First-principles data

formula, system, functional, remark, result
interstitial O near the orthorhombic HfO2(100)/amorphous SiO2 interface, "0.1 Å into the orthorhombic HfO2 from interface 1, bonded to 1 Hf + 1 O at charge +1, bonded to 1 Hf + 1 Si at charge -2", TASK, one site in one model; the same calculation in HSE06 missed its lab check, position of the +1/0 level above the valence-band top of orthorhombic HfO2 1.38 eV; position of the 0/-2 level above the valence-band top of orthorhombic HfO2 1.17 eV
O vacancy near the o-HfO2(100)/a-Al2O3 interface, "distance into orthorhombic HfO2 from interface 1: 5.9 Å, site with 3 Hf bonds", HSE06 hybrid DFT, one site in one model; the defect moves or rebonds away from this site; this method missed its lab check, "position of the +2/0 level above the valence-band top of orthorhombic HfO2 4.70 eV; (+2/0) defect level below E_C of o-HfO2 1.33 eV; ε(+2/0) − E_VBM, a-Al2O3 4.43 eV; CTL (+2/0) depth below the a-Al2O3 CBM 1.01 eV"